Computed values

MnSn2SbSe5 (Cmc21) was studied in DFT-HSE06, where its calculated lowest direct bandgap equals 0.32 eV and its calculated band gap with SOC equals 0.25 eV.

NiCuGa4 (I4/mcm) was studied in DFT-r2SCAN, where its elastic stiffness constant C11 equals 148 GPa, its elastic stiffness constant C12 equals 89.8 GPa, its elastic stiffness constant C13 equals 83.9 GPa, its elastic stiffness constant C33 equals 174 GPa, its elastic stiffness constant C44 equals 22.5 GPa and its elastic stiffness constant C66 equals 36.4 GPa.

Ca3Ni6Sb4As2 (Immm) was studied in DFT-r2SCAN, where its reflection dip wavelength λ_dip equals 440 nm and its reflectance at the dip equals 35 %.

Within DFT-r2SCAN, Ca4Cu2Al3 (C2/m) is found to have a real permittivity ε′ at 633 nm of -9.3 and an ε″(633 nm) of 13.

Nb2CuAs (P21/m) was studied in DFT-r2SCAN, where its electron occupation of the 4p subshell per arsenic atom equals 3.7 and its centroid of the occupied As 4p PDOS (EF = 0) equals -5.05 eV.

titanium monoselenide (TiSe) (P-6m2) was studied in DFT-r2SCAN, where its lightness (L*) equals 75, its CIE a* equals -3, its CIE 1976 b* coordinate equals 5 and its chroma C* equals 6.

Ba2Pt3AgGa4 (P-4m2) was studied in DFT-r2SCAN, where its electron occupation of the 5p subshell per barium atom equals 5.9, its centroid of the occupied Ba 5p PDOS (EF = 0) equals -13.35 eV, its electron occupation of the 5d subshell per platinum atom equals 9.1, its centroid of the occupied Pt 5d PDOS (EF = 0) equals -3.24 eV, its electron occupation of the 4d subshell per silver atom equals 9.7 and its centroid of the occupied Ag 4d PDOS (EF = 0) equals -5.41 eV.

Within r2SCAN+U+rVV10, MnScCl5 (C2/c) is found to have an EFG tensor eigenvalue Vzz for Mn of -2.85 ×10²¹ V/m², a ηQ(Mn) of 0.34, a Mn NQCC (absolute value) of 22.8 MHz, a highest Mn NQR frequency of 6.68 MHz, an EFG tensor eigenvalue Vzz for Sc of 1.35 ×10²¹ V/m² and a ηQ(Sc) of 0.65.

YRh6Ga5 (Cmmm) was studied in DFT-r2SCAN, where its intensity reflection coefficient at 450 nm equals 48 %, its intensity reflection coefficient at 550 nm equals 47 %, its intensity reflection coefficient at 633 nm equals 46 % and its intensity reflection coefficient at 650 nm equals 47 %.

Sr3SnN (Cmmm) was studied in r2SCAN+rVV10, where its EFG tensor eigenvalue Vzz for Sn equals 24.5 ×10²¹ V/m², its ηQ(Sn) equals 0.44, its EFG tensor eigenvalue Vzz for N equals 1.78 ×10²¹ V/m², its ηQ(N) equals 0.27, its N NQCC (absolute value) equals 0.880 MHz and its highest N NQR frequency equals 0.718 MHz.

Within r2SCAN+rVV10, BaNi (R-3m) is found to have a logarithmic volume derivative of the magnetic moment of 1.33 and a bulk modulus of elasticity of 20.9 GPa.

Within r2SCAN+rVV10, Ba6As3P (P21/c) is found to have a ratio of bulk to shear moduli (K/G) of 4.36, a P-wave velocity VP of 2.88 km/s, a transverse speed of sound of 1.21 km/s, an average sound velocity of 1.37 km/s, a Debye characteristic temperature of 119 K and a κ_min of 0.25 W/m·K.